DFT results

Within r2SCAN+rVV10, La3GeTe2 (C2/c) is found to have a DOS at E_F of 0.36 per eV per atom. Fe5Co3 (Immm) was studied in r²SCAN, where its DOS at E_F equals 0.32 per eV per atom. Within r2SCAN+rVV10, Y2BiSe (R-3m) is found to have a DOS at E_F of 0.42 per eV per atom. TiRhIrCu (Pmmm) was studied in r²SCAN, where its DOS at E_F equals 0.81 per eV per atom. ScPtAl (Pnma) was studied in r²SCAN, where its DOS at E_F equals 0.44 per eV per atom. Y5Rh2Cu (I4/mcm) was studied in r²SCAN, where its DOS at E_F equals 0.64 per eV per atom. Sr2Rh2Al (Immm) was studied in r²SCAN, where its DOS at E_F equals 0.47 per eV per atom. Within r²SCAN, BaNi2As4 (Immm) is found to have a DOS at E_F of 0.27 per eV per atom.